HfO2 + 18.8 at.% Ga (cation basis), orthorhombic Pbca, antipolar, with 4.69% of O sites empty to balance the dopant charge, fully relaxed, single Hf26Ga6O61 SQS | r2SCAN+rVV10 | average Bader charge of Ga 1.99 e | average Bader charge of Hf 2.72 e | average Bader charge of O -1.36 e
wurtzite-type GaN with indium substituted on 16.7% of the cation sites, fully relaxed, single Ga40In8N48 SQS | r2SCAN+rVV10 | average Bader charge of Ga 1.66 e | average Bader charge of In 1.57 e | average Bader charge of N -1.65 e
6.25 cat.% Ga + 6.25 cat.% Sc co-doped tetragonal Hf0.5Zr0.5O2 (P42/nmc) with compensating O vacancies on 3.12% of O sites, fully relaxed, single Hf14Zr14Ga2Sc2O62 SQS | r2SCAN+rVV10 | average Bader charge of Ga 1.98 e | average Bader charge of Hf 2.73 e | average Bader charge of Zr 2.69 e | average Bader charge of Sc 2.13 e | average Bader charge of O -1.36 e
wurtzite-type GaN with scandium substituted on 16.7% of the cation sites, (0001) film, in-plane biaxial strain -1%, a single quasi-random Ga40Sc8N48 configuration | r2SCAN+rVV10 | average Bader charge of Ga 1.66 e | average Bader charge of Sc 1.89 e | average Bader charge of N -1.70 e